Calculated properties

| Crystal | Symmetry | System | Theory | Result |
|---|---|---|---|---|
| Ta4ZrFe5 | P4/mmm | at 6 GPa | HSE06 | theoretical band-gap energy 0.0 eV |
| Ga3InN3Sb | Cm | under biaxial strain of +2.4% in the (001) plane | AM05 | mean atomic volume 19 Å3/atom |
| CoSiZr | Pnma | under biaxial strain of +1.2% in the (010) plane | optPBE-vdW | mean atomic volume 15 Å3/atom |
| Cu5PdSn2 | Pmm2 | - | HSE12s | theoretical band-gap energy 0.0 eV |